Simulation summary

r2SCAN with semicore states predicts that an O atom (bonded to 1 In and 3 Zn at 1.99 to 2.20 Å) in amorphous 2:1:2 indium-gallium-zinc oxide (quenched structure 1, no defects) (remark: such values missed their lab check; a learned potential made the glass) has a nuclear quadrupole coupling constant C_Q of ¹⁷O of -1.45 MHz.